Relaxed structures from a DFT study of these cases:
- a regular Si-Si bond with added F near the interface of SiO2 on Si(001) (model 2)
- a regular Si-Si bond near the interface of SiO2 on Si(001) (model 2)

They can include metastable forms and reference structures, such as a clean host or a free molecule. Learned potentials proposed many of the starting structures, and made any amorphous part.

A periodic cell (FH6O84Si167, charge +1), relaxed in r2SCAN:
258
Lattice="12.1738 0 0 0 12.1738 0 0.0833 -0.0539 29.9199" pbc="T T T"
H 12.127 8.182 0.059
Si 9.07 6.954 0.202
Si 7.016 10.75 0.525
Si 4.109 5.249 0.662
O 7.851 7.934 0.663
Si 0.937 0.4 0.791
O 8.608 5.576 0.918
H 3.525 1.233 1.107
Si 10.066 3.01 1.094
O 3.852 6.797 1.06
Si 11.163 7.757 1.089
O 2.041 11.417 1.144
Si 4.91 1.764 1.211
Si 0.028 4.102 1.219
Si 10.904 11.643 1.238
Si 7.308 8.846 1.931
O 2.978 9.096 1.893
Si 6.142 0.054 2.204
Si 8.73 4.593 2.222
Si 1.132 2.328 2.283
Si 4.73 3.758 2.368
Si 3.533 7.646 2.417
Si 9.919 1.144 2.475
Si 12.049 6.069 2.464
Si 10.988 9.659 2.457
Si 2.506 10.563 2.456
Si 6.733 4.27 3.528
Si 5.583 7.998 3.504
Si 7.924 0.66 3.628
Si 9.025 9.191 3.613
Si 4.349 11.496 3.611
Si 2.95 2.999 3.674
Si 1.788 6.671 3.706
Si 10.265 5.456 3.817
Si 0.627 10.22 3.827
Si 11.647 1.805 3.866
Si 6.12 6.12 4.893
Si 3.67 1.159 4.975
Si 7.301 2.474 4.986
Si 2.381 4.829 5.049
Si 9.628 7.349 5.038
Si 4.931 9.712 5.014
Si 8.484 10.993 5.013
Si 10.964 3.648 5.15
Si 0.042 12.103 5.129
Si 1.211 8.425 5.165
Si 5.479 1.824 6.349
Si 4.28 5.471 6.306
Si 1.887 0.557 6.42
Si 9.105 3.026 6.423
Si 7.847 6.696 6.399
Si 11.489 7.881 6.428
Si 3.093 9.086 6.399
Si 6.699 10.356 6.404
Si 10.326 11.539 6.401
Si 0.605 4.261 6.483
Si 6.091 0.008 7.742
Si 4.867 3.651 7.718
Si 3.666 7.262 7.743
Si 9.732 1.189 7.768
Si 1.236 2.391 7.774
Si 8.492 4.866 7.762
Si 12.129 6.081 7.813
Si 7.266 8.52 7.763
Si 10.924 9.723 7.774
Si 2.473 10.907 7.772
Si 7.918 0.578 9.122
Si 11.574 1.774 9.132
Si 3.05 3.029 9.12
Si 6.678 4.239 9.12
Si 1.816 6.706 9.119
Si 5.452 7.907 9.129
Si 9.096 9.106 9.116
Si 0.605 10.326 9.109
Si 4.285 11.558 9.116
Si 10.31 5.449 9.156
Si 3.651 1.183 10.484
Si 7.282 2.39 10.474
Si 10.938 3.6 10.484
Si 2.419 4.868 10.462
Si 6.08 6.085 10.47
Si 9.719 7.308 10.485
Si 1.204 8.529 10.501
Si 4.854 9.741 10.493
Si 8.516 10.921 10.49
Si 12.186 12.122 10.516
Si 5.471 1.764 11.85
Si 9.113 2.956 11.835
Si 0.59 4.25 11.823
Si 4.254 5.469 11.812
Si 7.902 6.715 11.836
Si 6.682 10.359 11.847
Si 1.851 0.552 11.881
Si 11.53 7.925 11.86
Si 3.015 9.186 11.858
Si 10.35 11.476 11.868
Si 4.872 3.621 13.145
Si 8.475 4.838 13.117
Si 3.645 7.33 13.117
Si 9.682 1.099 13.201
Si 1.243 2.425 13.151
Si 12.116 6.086 13.174
Si 7.314 8.558 13.214
Si 10.986 9.7 13.338
Si 6.018 12.115 13.27
Si 2.42 10.932 13.364
Si 11.579 1.723 14.413
Si 1.809 6.736 14.424
Si 3.085 3.008 14.513
Si 6.69 4.231 14.502
Si 10.296 5.365 14.52
Si 5.455 7.948 14.491
Si 7.846 0.514 14.608
Si 9.1 9.245 14.702
Si 0.596 10.336 14.805
Si 4.261 11.491 14.764
Si 9.084 7.074 15.577
Si 2.536 4.952 15.698
Si 10.933 3.478 15.764
Si 6.155 6.132 15.767
Si 7.377 2.447 15.852
Si 12.138 0.131 16.034
Si 3.666 1.262 15.993
Si 1.354 8.405 16.029
Si 4.921 9.577 16.12
Si 8.462 11.009 16.201
O 7.71 6.632 16.326
Si 0.582 4.376 16.869
Si 4.163 6.01 17.092
Si 5.57 1.977 17.219
Si 9.315 2.568 17.209
Si 10.094 0.27 17.266
O 11.899 5.737 17.273
Si 1.785 0.886 17.361
Si 3.355 8.279 17.371
Si 12.208 7.282 17.588
Si 6.763 9.941 17.565
O 10.786 7.933 18.008
O 5.293 3.296 18.132
O 6.145 0.842 18.222
H 2.146 11.915 18.234
Si 1.426 2.974 18.521
O 9.134 3.335 18.666
Si 4.245 4.367 18.746
F 0.943 7.157 18.89
O 2.851 3.588 19.039
O 3.176 8.626 18.973
Si 6.055 11.616 19.018
O 9.956 10.139 19.096
Si 7.184 8.369 19.401
Si 10.186 8.581 19.378
Si 10.505 11.629 19.406
O 6.253 7.022 19.452
O 8.741 7.904 19.603
O 4.547 11.485 19.595
O 0.435 2.914 19.794
O 12.08 11.684 19.828
O 4.824 4.907 20.151
Si 8.908 3.159 20.271
O 7.098 11.639 20.261
O 7.91 1.918 20.518
Si 3.088 8.401 20.592
O 11.238 8.505 20.575
H 6.785 9.162 20.585
O 9.665 -0.012 20.684
Si 5.407 6.321 20.673
O 2.339 0.026 20.787
O 10.312 2.833 20.991
O 8.253 4.452 20.99
Si 3.72 11.361 20.979
Si 8.139 0.41 21.055
O 4.179 7.297 21.058
Si 11.898 2.72 21.228
O 1.636 8.001 21.153
Si 0.768 12.08 21.162
O 3.439 9.809 21.282
Si 0.108 7.873 21.639
O 11.83 6.328 21.728
O 0.183 1.276 21.78
O 6.355 5.97 21.936
O 0.655 10.917 22.245
O 4.61 11.913 22.197
O 0.143 3.819 22.313
Si 7.359 4.75 22.325
H 7.943 0.289 22.499
O 6.58 3.389 22.76
Si 12.049 5.279 22.931
O 12.086 8.616 23.074
Si 12.179 10.176 23.512
O 8.254 5.196 23.598
O 1.176 5.782 23.722
Si 4.593 0.06 23.781
O 10.706 10.8 23.764
O 4.932 1.628 23.887
O 10.818 5.331 23.959
Si 6.13 2.661 24.143
O 3.123 11.873 24.356
Si 9.46 4.795 24.611
O 5.704 11.413 24.601
O 9.602 3.183 24.735
O 7.368 1.862 24.834
O 0.968 10.394 24.802
O 8.207 10.686 24.761
O 6.339 8.906 24.943
O 3.255 5.183 25.024
O 5.589 6.401 24.951
Si 9.734 11.117 25.021
O 5.571 3.801 25.128
Si 1.672 5.392 25.195
O 9.697 0.553 25.257
Si 6.729 10.422 25.336
Si 2.37 10.932 25.432
Si 8.869 1.933 25.453
Si 4.765 5.13 25.515
O 0.981 3.972 25.609
Si 6.065 7.634 25.88
O 3.319 9.689 25.85
O 9.24 5.469 26.07
O 1.304 6.615 26.197
O 10.318 10.165 26.19
O 2.905 2.424 26.591
O 7.408 7.259 26.696
O 0.441 1.555 26.812
Si 1.373 2.904 26.773
O 2.107 11.726 26.812
O 8.788 2.26 27.03
O 4.895 7.948 26.952
O 6.668 10.569 26.967
O 4.745 5.205 27.132
H 3.625 2.688 27.175
Si 8.301 6.04 27.262
Si 3.737 9.015 27.273
O 12.024 8.499 27.487
Si 0.896 0.217 27.642
Si 1.105 7.435 27.583
Si 11.123 9.866 27.551
O 7.322 4.838 27.759
O 11.987 11.209 27.84
O 2.437 8.306 27.919
O 5.443 2.947 28.077
O 1.128 3.695 28.146
Si 5.788 4.538 28.156
O 5.511 0.324 28.255
O 4.396 10.102 28.293
Si 5.822 10.895 28.339
O 9.268 0.156 28.484
Si 8.881 1.73 28.537
O 9.167 6.608 28.514
O 0.934 6.287 28.734
O 9.989 9.783 28.734
Si 5.87 1.701 29.035
O 1.294 0.712 29.139
O 7.463 1.843 29.301
Si 1.317 4.792 29.294
O 9.895 2.64 29.406
O 5.507 5.139 29.624
Si 9.383 11.09 29.562
O 2.891 4.715 29.74

A periodic cell (FH6O84Si167, charge -1), relaxed in r2SCAN:
258
Lattice="12.1738 0 0 0 12.1738 0 0.0833 -0.0539 29.9199" pbc="T T T"
H 12.106 8.181 0.051
Si 9.056 6.95 0.193
Si 7.022 10.753 0.536
O 7.837 7.933 0.647
Si 4.098 5.243 0.657
Si 0.921 0.415 0.821
O 8.592 5.572 0.905
O 3.833 6.791 1.046
H 3.519 1.234 1.079
Si 10.052 3.012 1.091
Si 11.147 7.756 1.086
O 2.026 11.421 1.136
Si 4.902 1.762 1.206
Si 0.016 4.101 1.222
Si 10.895 11.649 1.255
Si 7.3 8.838 1.929
O 2.962 9.095 1.874
Si 6.128 0.052 2.208
Si 8.716 4.594 2.219
Si 1.117 2.335 2.304
Si 4.719 3.755 2.364
Si 3.517 7.644 2.406
Si 2.492 10.559 2.449
Si 9.898 1.151 2.477
Si 12.035 6.069 2.463
Si 10.971 9.656 2.458
Si 6.721 4.269 3.527
Si 5.566 7.993 3.496
Si 7.907 0.66 3.635
Si 9.01 9.185 3.615
Si 4.33 11.491 3.61
Si 2.942 3 3.68
Si 1.776 6.672 3.702
Si 10.249 5.458 3.815
Si 0.614 10.219 3.823
Si 11.622 1.811 3.874
Si 6.103 6.117 4.892
Si 3.654 1.155 4.977
Si 7.283 2.474 4.991
Si 2.366 4.832 5.05
Si 9.611 7.345 5.041
Si 4.914 9.706 5.01
Si 8.465 10.989 5.015
Si 0.021 12.102 5.125
Si 10.942 3.652 5.157
Si 1.195 8.423 5.163
Si 4.263 5.468 6.31
Si 1.864 0.556 6.416
Si 5.461 1.821 6.354
Si 9.085 3.028 6.43
Si 7.828 6.693 6.401
Si 11.474 7.879 6.429
Si 3.076 9.082 6.399
Si 6.678 10.35 6.403
Si 10.308 11.535 6.402
Si 0.59 4.262 6.484
Si 6.071 0.001 7.742
Si 4.846 3.646 7.725
Si 3.647 7.259 7.746
Si 9.714 1.187 7.768
Si 1.217 2.389 7.775
Si 8.469 4.866 7.77
Si 12.111 6.079 7.816
Si 7.246 8.516 7.766
Si 10.904 9.718 7.776
Si 2.446 10.907 7.766
Si 7.899 0.571 9.117
Si 11.558 1.771 9.134
Si 3.027 3.025 9.13
Si 6.653 4.24 9.129
Si 1.798 6.703 9.124
Si 5.431 7.902 9.134
Si 9.078 9.098 9.119
Si 0.585 10.318 9.111
Si 4.254 11.555 9.108
Si 10.292 5.448 9.16
Si 3.629 1.173 10.491
Si 7.27 2.384 10.468
Si 10.918 3.594 10.486
Si 2.391 4.864 10.472
Si 6.063 6.087 10.486
Si 9.696 7.3 10.495
Si 1.174 8.519 10.508
Si 4.825 9.745 10.483
Si 8.495 10.918 10.486
Si 12.159 12.112 10.517
Si 5.455 1.767 11.845
Si 9.087 2.966 11.835
Si 0.559 4.263 11.836
Si 4.225 5.473 11.821
Si 6.654 10.343 11.826
Si 1.825 0.532 11.889
Si 7.881 6.711 11.853
Si 11.509 7.912 11.874
Si 2.993 9.172 11.858
Si 10.333 11.45 11.873
Si 1.22 2.42 13.137
Si 4.869 3.626 13.147
Si 8.507 4.843 13.134
Si 3.611 7.33 13.143
Si 9.668 1.092 13.174
Si 12.029 6.065 13.211
Si 7.326 8.587 13.2
Si 6.012 12.109 13.243
Si 10.912 9.668 13.355
Si 2.387 10.9 13.381
Si 11.553 1.735 14.399
Si 1.744 6.732 14.426
Si 3.066 3.009 14.493
Si 6.696 4.246 14.488
Si 5.469 7.939 14.457
Si 7.846 0.491 14.588
Si 10.174 5.54 14.605
Si 9.09 9.04 14.725
Si 4.26 11.481 14.738
Si 0.542 10.285 14.814
Si 10.887 3.545 15.672
Si 2.504 4.948 15.681
Si 7.379 2.435 15.817
Si 6.197 6.152 15.765
Si 12.132 0.122 15.998
Si 3.667 1.256 15.961
Si 1.278 8.351 16.096
Si 4.938 9.57 16.084
Si 8.508 10.943 16.108
Si 9.24 7.129 16.221
O 7.617 6.624 16.468
Si 0.561 4.293 16.833
Si 4.161 6.024 17.022
Si 10.084 0.258 17.209
Si 5.574 1.981 17.185
Si 9.335 2.567 17.152
Si 1.8 0.826 17.332
Si 3.351 8.294 17.308
O 11.886 5.598 17.399
Si 6.796 9.954 17.524
Si 0.225 7.065 17.803
O 5.313 3.326 18.069
O 6.091 0.864 18.244
H 2.175 11.831 18.171
Si 1.465 2.918 18.462
O 9.131 3.309 18.633
Si 4.244 4.386 18.67
F 1.519 6.644 18.689
O 11.36 7.659 18.853
O 3.176 8.705 18.908
O 10.286 10.049 18.923
O 2.881 3.556 18.986
Si 6.05 11.608 18.983
Si 10.596 11.593 19.313
Si 7.243 8.416 19.377
O 6.292 7.075 19.466
O 8.814 8.006 19.637
Si 10.316 8.599 19.611
O 4.556 11.445 19.606
O 0.473 2.909 19.75
O 12.14 11.761 19.837
O 4.832 4.93 20.08
Si 8.923 3.142 20.229
O 7.083 11.635 20.241
O 7.973 1.875 20.525
Si 3.025 8.421 20.501
Si 5.382 6.351 20.614
H 6.829 9.201 20.563
O 9.677 12.021 20.588
O 2.381 0.065 20.826
Si 8.189 0.346 20.999
O 10.335 2.844 20.954
O 8.242 4.431 20.951
O 4.098 7.287 20.974
O 1.499 8.104 20.959
Si 3.726 11.335 20.979
O 11.002 8.803 21.068
Si 0.802 -0.025 21.178
Si 11.925 2.768 21.173
O 3.384 9.791 21.274
Si 0.084 8.022 21.741
O 0.227 1.354 21.797
O 11.803 6.471 21.781
O 6.316 5.968 21.898
O 0.14 3.921 22.221
O 4.624 11.833 22.225
Si 7.34 4.76 22.266
O 0.679 11.014 22.301
H 8.039 0.212 22.451
O 6.574 3.399 22.729
Si 12.035 5.346 22.901
O 0.18 8.675 23.235
O 8.243 5.201 23.549
Si 0.073 10.257 23.573
O 1.166 5.801 23.721
Si 4.621 0.055 23.782
O 4.954 1.625 23.841
O 10.727 10.782 23.784
O 10.81 5.344 23.946
Si 6.137 2.671 24.107
O 3.162 11.927 24.414
Si 9.441 4.808 24.572
O 5.73 11.434 24.635
O 9.596 3.197 24.72
O 7.368 1.879 24.817
O 8.224 10.668 24.781
O 5.583 6.402 24.942
O 6.331 8.912 24.946
O 0.962 10.569 24.9
O 3.246 5.188 25.011
Si 9.747 11.12 25.023
O 5.562 3.8 25.1
O 9.695 0.561 25.236
Si 1.663 5.399 25.185
Si 8.87 1.943 25.432
Si 6.742 10.42 25.351
Si 4.757 5.125 25.496
Si 2.402 11.013 25.499
O 0.97 3.978 25.598
Si 6.049 7.634 25.873
O 3.309 9.726 25.881
O 9.207 5.48 26.035
O 1.307 6.613 26.204
O 10.329 10.196 26.215
O 2.912 2.482 26.576
O 7.384 7.26 26.703
O 0.455 1.558 26.813
Si 1.369 2.921 26.767
O 4.871 7.943 26.936
O 2.185 11.787 26.901
O 8.794 2.258 27.014
O 6.681 10.551 26.984
O 4.74 5.196 27.114
H 3.618 2.678 27.202
Si 8.286 6.036 27.247
Si 3.733 9.022 27.286
O 12.028 8.504 27.486
Si 1.105 7.435 27.588
Si 11.143 9.88 27.563
Si 0.916 0.241 27.676
O 7.312 4.829 27.746
O 2.434 8.309 27.93
O 12.032 11.207 27.851
O 5.433 2.939 28.07
O 1.105 3.707 28.139
Si 5.778 4.531 28.145
O 5.513 0.315 28.251
O 4.413 10.085 28.316
Si 5.836 10.887 28.356
O 9.278 0.16 28.48
Si 8.883 1.733 28.524
O 9.156 6.599 28.501
O 0.929 6.29 28.739
O 10.01 9.796 28.746
Si 5.867 1.694 29.032
O 1.266 0.762 29.173
O 7.462 1.843 29.281
Si 1.305 4.791 29.299
O 9.887 2.65 29.396
O 5.492 5.137 29.608
Si 9.39 11.101 29.57
O 2.884 4.704 29.725

A periodic cell (FH6O84Si167, net moment 1 μB), relaxed in r2SCAN:
258
Lattice="12.1738 0 0 0 12.1738 0 0.0833 -0.0539 29.9199" pbc="T T T"
H 12.117 8.181 0.053
Si 9.063 6.951 0.192
Si 7.022 10.752 0.529
O 7.844 7.932 0.649
Si 4.105 5.244 0.657
Si 0.927 0.409 0.813
O 8.599 5.573 0.907
O 3.842 6.792 1.049
H 3.524 1.233 1.086
Si 10.059 3.01 1.087
Si 11.154 7.755 1.084
O 2.032 11.419 1.138
Si 4.908 1.762 1.204
Si 0.022 4.099 1.218
Si 10.899 11.646 1.248
Si 7.304 8.84 1.925
O 2.969 9.093 1.88
Si 6.134 0.052 2.204
Si 8.722 4.591 2.215
Si 1.123 2.332 2.297
Si 4.724 3.754 2.363
Si 3.524 7.642 2.407
Si 2.498 10.558 2.449
Si 9.906 1.149 2.475
Si 12.04 6.067 2.46
Si 10.977 9.655 2.455
Si 6.726 4.268 3.524
Si 5.573 7.993 3.496
Si 7.913 0.659 3.63
Si 9.015 9.185 3.611
Si 4.338 11.491 3.607
Si 2.946 2.998 3.676
Si 1.781 6.669 3.7
Si 10.255 5.455 3.813
Si 0.619 10.217 3.821
Si 11.631 1.807 3.87
Si 6.109 6.116 4.889
Si 3.659 1.154 4.973
Si 7.289 2.473 4.987
Si 2.371 4.828 5.047
Si 9.616 7.344 5.036
Si 4.92 9.705 5.008
Si 8.471 10.988 5.011
Si 0.028 12.099 5.123
Si 10.95 3.648 5.152
Si 1.2 8.421 5.161
Si 5.467 1.82 6.349
Si 4.269 5.466 6.306
Si 1.872 0.553 6.414
Si 9.092 3.024 6.424
Si 7.835 6.691 6.396
Si 11.478 7.877 6.425
Si 3.081 9.08 6.395
Si 6.685 10.349 6.399
Si 10.314 11.533 6.398
Si 0.595 4.258 6.481
Si 6.076 -0.001 7.736
Si 4.851 3.645 7.719
Si 3.652 7.257 7.742
Si 9.719 1.184 7.764
Si 1.222 2.384 7.771
Si 8.477 4.862 7.762
Si 12.116 6.076 7.811
Si 7.252 8.514 7.761
Si 10.91 9.717 7.771
Si 2.454 10.903 7.765
Si 7.904 0.567 9.112
Si 11.562 1.766 9.131
Si 3.032 3.022 9.123
Si 6.662 4.235 9.12
Si 1.802 6.701 9.119
Si 5.437 7.901 9.128
Si 9.083 9.097 9.114
Si 0.59 10.318 9.107
Si 4.264 11.552 9.106
Si 10.298 5.444 9.154
Si 3.634 1.173 10.484
Si 7.269 2.378 10.461
Si 10.923 3.591 10.48
Si 2.398 4.862 10.465
Si 6.069 6.082 10.473
Si 9.703 7.299 10.486
Si 1.184 8.52 10.502
Si 4.835 9.741 10.482
Si 8.5 10.914 10.483
Si 12.166 12.109 10.517
Si 5.457 1.761 11.84
Si 9.092 2.95 11.822
Si 0.567 4.252 11.828
Si 4.238 5.466 11.809
Si 7.888 6.709 11.841
Si 6.662 10.348 11.831
Si 1.833 0.536 11.884
Si 11.514 7.914 11.865
Si 3 9.176 11.853
Si 10.334 11.454 11.872
Si 1.225 2.417 13.142
Si 4.863 3.618 13.139
Si 8.481 4.824 13.107
Si 3.628 7.325 13.119
Si 9.669 1.09 13.183
Si 12.067 6.072 13.191
Si 7.316 8.573 13.199
Si 6.012 12.11 13.25
Si 10.946 9.675 13.351
Si 2.4 10.91 13.372
Si 11.562 1.719 14.404
Si 1.78 6.726 14.413
Si 3.069 3.006 14.499
Si 6.687 4.231 14.484
Si 10.218 5.425 14.541
Si 5.462 7.94 14.463
Si 7.842 0.501 14.596
Si 9.077 9.144 14.711
Si 4.259 11.486 14.745
Si 0.568 10.303 14.814
Si 10.903 3.502 15.712
Si 2.514 4.947 15.687
Si 7.372 2.439 15.833
Si 6.175 6.136 15.751
Si 9.171 7.082 15.892
Si 12.133 0.122 16.018
Si 3.661 1.257 15.972
Si 1.348 8.371 16.05
Si 4.95 9.579 16.089
Si 8.488 10.981 16.155
O 7.651 6.613 16.398
Si 0.554 4.341 16.844
Si 4.165 6.019 17.045
Si 10.09 0.265 17.242
Si 5.563 1.979 17.198
Si 9.318 2.566 17.181
Si 1.788 0.867 17.345
O 11.866 5.687 17.306
Si 3.38 8.297 17.318
Si 6.787 9.954 17.545
Si 0.25 7.139 17.718
O 5.289 3.309 18.096
O 6.107 0.852 18.231
H 2.153 11.891 18.212
Si 1.435 2.961 18.487
O 11.268 7.865 18.534
O 9.125 3.329 18.646
Si 4.237 4.383 18.701
F 1.424 6.697 18.731
O 3.177 8.697 18.912
O 2.854 3.587 19.012
O 10.054 10.104 19.045
Si 6.048 11.614 19.004
Si 7.258 8.381 19.365
Si 10.532 11.617 19.373
O 6.259 7.084 19.468
O 8.818 7.88 19.511
Si 10.268 8.596 19.544
O 4.547 11.464 19.605
O 0.438 2.912 19.764
O 12.096 11.694 19.847
O 4.832 4.928 20.103
Si 8.901 3.169 20.247
O 7.085 11.651 20.253
O 7.922 1.92 20.524
Si 3.028 8.424 20.511
Si 5.373 6.353 20.637
H 6.953 9.182 20.573
O 9.664 12.135 20.645
O 2.348 0.046 20.805
Si 8.15 0.402 21.031
O 10.309 2.863 20.975
O 8.23 4.465 20.959
O 4.09 7.286 20.99
O 1.506 8.103 20.964
O 11.016 8.687 20.965
Si 3.711 11.346 20.979
Si 11.897 2.749 21.195
Si 0.774 12.111 21.175
O 3.395 9.796 21.271
Si 0.084 7.968 21.722
O 0.185 1.315 21.778
O 11.839 6.409 21.751
O 6.313 5.988 21.915
O 4.602 11.864 22.216
O 0.143 3.871 22.26
Si 7.334 4.775 22.288
O 0.673 10.975 22.294
H 7.973 0.273 22.479
O 6.569 3.412 22.741
Si 12.046 5.313 22.911
O 0.115 8.642 23.203
O 8.243 5.213 23.563
Si 12.23 10.224 23.568
O 1.172 5.788 23.722
Si 4.608 0.062 23.783
O 10.719 10.772 23.779
O 4.948 1.631 23.851
O 10.809 5.345 23.936
Si 6.134 2.674 24.118
O 3.147 11.917 24.403
Si 9.445 4.809 24.579
O 5.722 11.429 24.616
O 9.596 3.198 24.715
O 7.37 1.877 24.816
O 8.217 10.674 24.774
O 5.582 6.402 24.944
O 6.332 8.911 24.942
O 0.965 10.516 24.882
O 3.249 5.182 25.02
Si 9.742 11.119 25.021
O 5.566 3.8 25.115
O 9.697 0.561 25.228
Si 1.666 5.393 25.192
Si 6.735 10.422 25.343
Si 8.872 1.942 25.43
Si 4.759 5.128 25.506
Si 2.396 10.991 25.487
O 0.97 3.973 25.602
Si 6.054 7.635 25.873
O 3.318 9.717 25.873
O 9.221 5.479 26.042
O 1.304 6.612 26.201
O 10.325 10.191 26.211
O 2.91 2.461 26.578
O 7.394 7.259 26.695
O 0.451 1.554 26.814
Si 1.371 2.912 26.768
O 4.882 7.946 26.942
O 2.166 11.768 26.883
O 8.799 2.257 27.012
O 6.673 10.559 26.974
O 4.743 5.202 27.123
H 3.622 2.683 27.188
Si 8.293 6.039 27.248
Si 3.737 9.019 27.283
O 12.027 8.501 27.485
Si 1.105 7.434 27.586
Si 11.138 9.876 27.561
Si 0.911 0.233 27.669
O 7.318 4.832 27.747
O 2.436 8.307 27.925
O 12.021 11.206 27.851
O 5.438 2.942 28.069
O 1.117 3.701 28.14
Si 5.785 4.533 28.148
O 5.511 0.318 28.251
O 4.409 10.088 28.312
Si 5.831 10.89 28.349
O 9.278 0.157 28.477
Si 8.886 1.73 28.521
O 9.161 6.602 28.502
O 0.933 6.288 28.737
O 10.005 9.79 28.744
Si 5.87 1.697 29.029
O 1.273 0.749 29.166
O 7.465 1.842 29.279
Si 1.312 4.79 29.296
O 9.892 2.644 29.395
O 5.502 5.134 29.614
Si 9.389 11.097 29.566
O 2.889 4.707 29.729
